Crystal	System	Theory	Remark	Result
pair of neutral N and Mo atoms in vacuum	lowest electronic state found, relative to the separate atoms	scalar-relativistic ωB97M-V	not checked against measurements	interaction energy (0.45 Å apart) 823.6 eV; interaction energy (0.5 Å apart) 611.7 eV; interaction energy (0.6 Å apart) 349.0 eV; interaction energy (0.7 Å apart) 199.1 eV; interaction energy (0.8 Å apart) 110.3 eV; interaction energy (0.9 Å apart) 59.82 eV
pair of neutral Ni and Ba atoms in vacuum	lowest electronic state found, relative to the separate atoms	scalar-relativistic MP2	not checked against measurements	interaction energy (0.45 Å apart) 3122.7 eV; interaction energy (0.5 Å apart) 2227.7 eV; interaction energy (0.6 Å apart) 1219.0 eV; interaction energy (0.7 Å apart) 713.8 eV; interaction energy (0.8 Å apart) 423.2 eV; interaction energy (0.9 Å apart) 249.8 eV
pair of neutral Mn and Ge atoms in vacuum	lowest electronic state found, relative to the separate atoms	scalar-relativistic PBE0	not checked against measurements	interaction energy (0.6 Å apart) 694.1 eV; interaction energy (0.7 Å apart) 414.2 eV; interaction energy (0.8 Å apart) 256.6 eV; interaction energy (0.9 Å apart) 159.5 eV; interaction energy (1 Å apart) 99.68 eV; interaction energy (1.1 Å apart) 63.37 eV
pair of neutral Na and Au atoms in vacuum	lowest electronic state found, relative to the separate atoms	scalar-relativistic CCSD(T)	not checked against measurements	interaction energy (2 Å apart) -0.907 eV; interaction energy (2.2 Å apart) -1.999 eV